sapphire (Al₂O₃), N-Zn pair (NO–ZnAl), charge 0, spin 1, about C1 symmetry, nucleus: Al with 5 O at 1.84 to 1.96 Å and 1 N at 1.94 Å, 1.94 Å from the atom with the most spin | r2SCAN on HSE06 geometries | aluminum-27 nuclear quadrupole coupling eQV_zz/h: -2.86 MHz | atomic spin population (Voronoi partitioning): 0.004 electrons
wurtzite AlN (P63mc), Ti on Al's site next to Y on Al's site, charge 0, spin 1/2, about Cs symmetry, nucleus: Al with 4 N at 1.84 to 1.91 Å, 3.22 Å from the atom with the most spin, mean of 2 alike | DD-PBE0 on HSE06 geometries | aluminum-27 nuclear quadrupole coupling eQV_zz/h: 3.60 MHz | atomic spin population (Voronoi partitioning): 0.004 electrons